First-principles data

Q: What does r2SCAN+rVV10 give for amorphous Ge16As9Si7Se68 (remark: a learned potential made the glass; this method failed its lab check; its conductivities tend to be low)?
A: The vibrational thermal conductivity at 600 K in the Allen–Feldman model is 0.137 W m-1 K-1.

Q: What does r2SCAN+rVV10 give for a-SiH (atomic ratio Si:H = 90:10, 2.382 g/cc) (remark: a learned potential made the glass; this method failed its lab check; its conductivities tend to be low)?
A: The vibrational thermal conductivity at 600 K in the Allen–Feldman model is 0.768 W m-1 K-1.

Task: estimate the r2SCAN+rVV10 result for a-Si0.7Na0.3O1.55 (remark: a learned potential made the glass; this method failed its lab check; its conductivities tend to be low).
Answer: vibrational thermal conductivity at 100 K in the Allen–Feldman model 0.437 W m-1 K-1, vibrational thermal conductivity at 150 K in the Allen–Feldman model 0.590 W m-1 K-1, vibrational thermal conductivity at 200 K in the Allen–Feldman model 0.694 W m-1 K-1, vibrational thermal conductivity at 250 K in the Allen–Feldman model 0.768 W m-1 K-1, vibrational thermal conductivity at 400 K in the Allen–Feldman model 0.899 W m-1 K-1 and vibrational thermal conductivity at 500 K in the Allen–Feldman model 0.948 W m-1 K-1

Task: estimate the r2SCAN+rVV10 result for a-Ge0.24Sb0.15Te0.21Se0.4 (remark: a learned potential made the glass; this method failed its lab check; its conductivities tend to be low).
Answer: vibrational thermal conductivity at 600 K in the Allen–Feldman model 0.145 W m-1 K-1

Task: estimate the r2SCAN+rVV10 result for a-Ta0.36Al0.35Hf0.29O2.005 (remark: a learned potential made the glass; this method failed its lab check; its conductivities tend to be low).
Answer: vibrational thermal conductivity at 600 K in the Allen–Feldman model 0.920 W m-1 K-1

Task: estimate the r2SCAN+rVV10 result for amorphous Al60Ba40 oxide (remark: a learned potential made the glass; this method failed its lab check; its conductivities tend to be low).
Answer: vibrational thermal conductivity at 600 K in the Allen–Feldman model 0.748 W m-1 K-1

Task: estimate the r2SCAN+rVV10 result for a-Sn0.8Zr0.14Ge0.06O2 (remark: a learned potential made the glass; this method failed its lab check; its conductivities tend to be low).
Answer: vibrational thermal conductivity at 100 K in the Allen–Feldman model 0.436 W m-1 K-1, vibrational thermal conductivity at 150 K in the Allen–Feldman model 0.592 W m-1 K-1, vibrational thermal conductivity at 200 K in the Allen–Feldman model 0.703 W m-1 K-1, vibrational thermal conductivity at 250 K in the Allen–Feldman model 0.782 W m-1 K-1, vibrational thermal conductivity at 400 K in the Allen–Feldman model 0.908 W m-1 K-1 and vibrational thermal conductivity at 500 K in the Allen–Feldman model 0.947 W m-1 K-1

Task: estimate the r2SCAN+rVV10 result for a-Ge0.26Si0.18Te0.19Se0.37 (remark: a learned potential made the glass; this method failed its lab check; its conductivities tend to be low).
Answer: vibrational thermal conductivity at 100 K in the Allen–Feldman model 0.135 W m-1 K-1, vibrational thermal conductivity at 150 K in the Allen–Feldman model 0.143 W m-1 K-1, vibrational thermal conductivity at 200 K in the Allen–Feldman model 0.147 W m-1 K-1, vibrational thermal conductivity at 250 K in the Allen–Feldman model 0.149 W m-1 K-1, vibrational thermal conductivity at 400 K in the Allen–Feldman model 0.152 W m-1 K-1 and vibrational thermal conductivity at 500 K in the Allen–Feldman model 0.153 W m-1 K-1